We ran TM on a neutral Se vacancy (site 1 of 3) in Pb5SSe3Te (space group Cm) (30-atom cell, from the pure elements) (remark: doubtful: it includes the strain energy of another functional's geometry) and found that its formation energy E_f is 2.4 eV. When neutral V_Y in YRuIn5 (space group P4/mmm, No. 123) (28-atom simulation cell, with respect to the elemental phases) is calculated with PBEsol, the formation energy E_f is 2.9 eV. We ran HSE06 on neutral Pd_Se in PdSe (space group R3m, No. 160) (supercell size: 30 atoms, chemical potential limit: Se-rich) (remark: doubtful: it includes the strain energy of another functional's geometry) and found that its formation energy E_f is 2.1 eV. We ran PET-OMat-S (machine-learned potential) on neutral C_i in Cr2Pd9Sb (space group P4/mmm, No. 123) (24-atom simulation cell, with respect to the elemental phases) and found that its formation energy E_f is 1.7 eV.